| formula | space group | system | theory | remark | phonon thermal conductivity at 200 K [W/mK] | phonon thermal conductivity at 400 K [W/mK] | phonon thermal conductivity at 600 K [W/mK] |
|---|---|---|---|---|---|---|---|
| GaInO4Zn | No. 160 | lithium replacing indium, ordered approximant, 1e20 defects/cc, each with charge -2, excl. free-carrier scattering, directional avg. | r²SCAN + T-matrix and Boltzmann transport | this method missed its lab check on dopants that give free carriers; the defect's scattering is probably a little low; the real, disordered material conducts heat much less well; rough, as an atom is too loosely held to be harmonic | 30.4 | 14.4 | 9.60 |
| GaP | - | tin replacing phosphorus, [defect] = 1×10²⁰ cm⁻³, q = -1, ignoring scattering from mobile carriers | PBEsol (partly with r²SCAN force constants) + T-matrix and Boltzmann transport | the same calculation in r2SCAN missed its lab check on dopants that give free carriers; the defect's scattering is probably a little low | 51.6 | 28.1 | 19.8 |
| α-Al2O3 | - | cobalt replacing aluminum, orientation-averaged, defect charge -1, spin moment 3 μ_B, concentration 1·10²⁰ cm⁻³, neglecting scattering by free electrons and holes | r²SCAN + T-matrix and Boltzmann transport | this method missed its lab check on dopants that give free carriers; the defect's scattering is probably a little low; leaves out scattering by the defect's spin or reorientation | 57.0 | 23.6 | 15.7 |
| C | Fd-3m | interstitial Ni, neutral, 1e20 defects/cm³ | HSE06 (partly with r²SCAN force constants) + T-matrix and Boltzmann transport | the same calculation in r2SCAN missed its lab check; from a small supercell, whose images affect the defect strongly; rough, as an atom is too loosely held to be harmonic | 527 | 405 | 376 |
| zinc blende AsB | - | interstitial lithium atom, [defect] = 1×10²⁰ cm⁻³, q = +1, ignoring scattering from mobile carriers | PBEsol (partly with r²SCAN force constants) + T-matrix and Boltzmann transport | the same calculation in r2SCAN missed its lab check on dopants that give free carriers | 416 | 251 | 183 |
| AlAs | - | interstitial zinc atom, [defect] = 1×10²⁰ cm⁻³, q = +2, ignoring scattering from mobile carriers | PBEsol (partly with r²SCAN force constants) + T-matrix and Boltzmann transport | the same calculation in r2SCAN missed its lab check on dopants that give free carriers; the defect's scattering is probably a little low | 45.7 | 25.9 | 18.2 |
| bixbyite In2O3 | Ia-3 | Rh on In's site, S6-symmetric In site, neutral, 1e20 defects/cm³ | HSE06 (partly with r²SCAN force constants) + T-matrix and Boltzmann transport | the same calculation in r2SCAN missed its lab check | 20.9 | 9.03 | 6.08 |
| AlN | - | manganese replacing aluminum, charge q = 0, 2S = 4, n_def = 1×10²⁰ cm⁻³, direction-averaged | r²SCAN + T-matrix and Boltzmann transport | this method missed its lab check; leaves out scattering by the defect's spin or reorientation | 231 | 120 | 84.3 |
| beta-Ga2O3 | C2/m | vacancy on Ga's site, tetrahedral Ga site, charge -3, no free-carrier scattering, 1e20 defects/cm³, averaged over directions | HSE06 (partly with r²SCAN force constants) + T-matrix and Boltzmann transport | the same calculation in r2SCAN missed its lab check on dopants that give free carriers; the defect's scattering is probably a little low; the change in the bonds probably reaches beyond the atoms calculated; a lower structure may have been missed; this charge state may not be the stable one | 17.2 | 9.26 | 6.50 |
| wurtzite InN | P63mc | Ge on In's site, charge +1, no free-carrier scattering, 1e20 defects/cm³, averaged over directions | PBEsol (partly with r²SCAN force constants) + T-matrix and Boltzmann transport | the same calculation in r2SCAN missed its lab check on dopants that give free carriers; the defect's scattering is probably a little low; the host's gap nearly or wholly closes in this functional | 102 | 50.5 | 33.7 |
| 4H-SiC | P63mc | interstitial P, 4H polytype, charge +1, no free-carrier scattering, 1e20 defects/cm³, averaged over directions | r²SCAN + T-matrix and Boltzmann transport | this method missed its lab check on dopants that give free carriers; the defect's scattering is probably a little low | 258 | 117 | 81.8 |
| GaN | - | nickel replacing gallium, charge q = 0, 2S = 3, n_def = 1×10²⁰ cm⁻³, direction-averaged | r²SCAN + T-matrix and Boltzmann transport | this method missed its lab check; leaves out scattering by the defect's spin or reorientation | 356 | 158 | 101 |
| zinc-blende GaAs | F-43m | H on As's site, charge +2, H relaxed off the site, no free-carrier scattering, 1e20 defects/cm³ | PBEsol (partly with r²SCAN force constants) + T-matrix and Boltzmann transport | the same calculation in r2SCAN missed its lab check on dopants that give free carriers; the defect's scattering is probably a little low; rough, as an atom is too loosely held to be harmonic | 13.8 | 8.95 | 6.76 |
| zinc-blende InP | F-43m | Ta on In's site, charge +2, no free-carrier scattering, 1e20 defects/cm³ | PBEsol (partly with r²SCAN force constants) + T-matrix and Boltzmann transport | the same calculation in r2SCAN missed its lab check on dopants that give free carriers; the defect's scattering is probably a little low; from a small supercell, whose images affect the defect strongly | 27.1 | 15.6 | 10.9 |
| MgO | - | interstitial hydrogen atom, [defect] = 1×10²⁰ cm⁻³, q = -1, ignoring scattering from mobile carriers | PBEsol (partly with r²SCAN force constants) + T-matrix and Boltzmann transport | the same calculation in r2SCAN missed its lab check on dopants that give free carriers; the defect's scattering is probably a little low | 58.2 | 31.5 | 20.9 |
| OZn | - | phosphorus replacing oxygen, charge state -1, free-carrier scattering neglected, defect concentration 1 × 10²⁰ cm⁻³, directionally averaged | HSE06 (partly with r²SCAN force constants) + T-matrix and Boltzmann transport | the same calculation in r2SCAN missed its lab check on dopants that give free carriers; the defect's scattering is probably a little low; the change in the bonds probably reaches beyond the atoms calculated | 56.7 | 27.8 | 18.1 |